Computed values

- Zn2Cd2S3Te (space group Pmmm): SevenNet-l3i5 (machine-learned potential) enthalpy of formation -0.35 eV/atom
- SnPtBa (space group P-6m2): LAK near-Fermi-level density of states (DOS, window half-width ≈ 0.2 eV) 0.773 states/eV per atom, mean Fermi velocity ⟨v_F⟩ 4.504 10⁵ m/s